Calculated properties

| compound | space group | functional | magnitude of the spin contribution to the plutonium magnetic moment in the presence of SOC [μ_B] |
|---|---|---|---|
| K2BaPu2O7 | I4/mmm | r2SCAN+U | 2.46 |